Calculated properties

Task: estimate the SevenNet-l3i5 (machine-learned potential) result for BNaS4Si (I-4) (remark: without LO-TO splitting).
Answer: highest zone-center phonon 607 cm⁻¹

Task: estimate the PBEsol result for the magnesium ruthenium arsenide MgRuAs (P-62m) (remark: without LO-TO splitting).
Answer: highest zone-center phonon 304 cm⁻¹

Task: estimate the PBEsol result for intermetallic Ta2WNb2 (I4mm) (remark: without LO-TO splitting).
Answer: highest zone-center phonon 217 cm⁻¹

Task: estimate the PBEsol result for the zirconium titanium silicide ZrTiSi (I4/mmm) (+1.2% biaxial strain in the (001) plane) (remark: without LO-TO splitting).
Answer: highest zone-center phonon 342 cm⁻¹

Q: What does PBEsol give for the copper bismuth tungsten oxide CuBiW2O8 (P1) (-0.5% biaxial strain in the (001) plane) (remark: without LO-TO splitting)?
A: The highest zone-center phonon is 875 cm⁻¹.

Q: What does LDA give for intermetallic MoZn3 (P4/mmm) (remark: without LO-TO splitting)?
A: The highest zone-center phonon is 254 cm⁻¹.

Q: What does HSE06 give for CdHgZn2S4 (R3m) (-4.5% uniaxial strain along [11-20], other dimensions held) (remark: without LO-TO splitting)?
A: The highest zone-center phonon is 351 cm⁻¹.

Q: What does HSE06 give for the yttrium cobalt germanide Y2CoGe (Amm2) (remark: without LO-TO splitting)?
A: The highest zone-center phonon is 229 cm⁻¹.

Q: What does r2SCAN give for NbO10P2Sb (P4mm) (-1.6% biaxial strain in the (001) plane) (remark: without LO-TO splitting)?
A: The highest zone-center phonon is 1221 cm⁻¹.

Task: estimate the PBEsol result for the indium gallium yttrium nitride InGaY2N4 (R3m) (+3.6% uniaxial strain along [11-20], other dimensions held) (remark: without LO-TO splitting).
Answer: highest zone-center phonon 623 cm⁻¹

Task: estimate the PBEsol result for intermetallic Nb4Mn (I4/m) (+3% biaxial strain in the (001) plane) (remark: without LO-TO splitting).
Answer: highest zone-center phonon 240 cm⁻¹

Task: estimate the PET-OMAD-S (machine-learned potential) result for In4PAs2Sb (R3m) (remark: without LO-TO splitting).
Answer: highest zone-center phonon 303 cm⁻¹

Q: What does HSE06 give for BaSrS2O6 (R-3) (remark: without LO-TO splitting)?
A: The highest zone-center phonon is 995 cm⁻¹.

Q: What does optB88-vdW give for Heusler HfInPd2 (remark: without LO-TO splitting)?
A: The highest zone-center phonon is 155 cm⁻¹.

Task: estimate the PBEsol result for AsCuS (P-3m1) (on the lattice of CuAsSe) (remark: without LO-TO splitting).
Answer: highest zone-center phonon 314 cm⁻¹

Q: What does PBEsol give for the rubidium rhodium hydride Rb3RhH6 (Fm-3m) (-2.4% uniaxial strain along [110]) (remark: without LO-TO splitting)?
A: The highest zone-center phonon is 1950 cm⁻¹.